DFT results

| Compound | Symmetry | Case | Theory | Result |
|---|---|---|---|---|
| Ge₄Se₇F₂(001) | C2 | - | r2SCAN+rVV10 | semilocal ionisation energy 6.59 eV; semilocal electron affinity 4.41 eV |
| FePd₈ | I4/mmm | - | r2SCAN meta-GGA | largest atomic moment 3.60 μB; magnetisation 0.56 T; size of the spin polarisation at Fermi level 64 %; lead of parallel spins over the best other order 108 meV per magnetic atom |
| HgCdSeS | I212121 | - | r2SCAN meta-GGA | electronic permittivity by r2SCAN 8.53 |
| Th₄TiN₅ | Immm | - | r2SCAN meta-GGA | magnetic moment 0.00 μB/atom |
| InNbMoO₇ | P2₁/m | - | DD-r2SCANH with spin-orbit coupling | calculated band gap 3.26 eV |
| Zn2Be3Si5N10 | Pc | (100) surface | r2SCAN meta-GGA | surface energy 2.32 J/m2 |
| Ru₂Al₂Si(110) | I4/mmm | - | r2SCAN meta-GGA | work function 4.74 eV |
| PbCeSi₂O₈(100) | I4̄m2 | on: anion | r2SCAN meta-GGA | adsorption energy of H on an anion -1.99 eV |